First-principles data

Compound, Space group, experimental value, Theory, ρ_calc [g/cm3], E_hull (compound itself excluded from the hull) [meV per atom], E_coh [eV/atom]
CdCl2-type NiCl₂, R3̄m, "density 3.55 g/cm³, cohesive energy 3.33 eV per atom", r²SCAN+rVV10, 3.35, 17, 3.62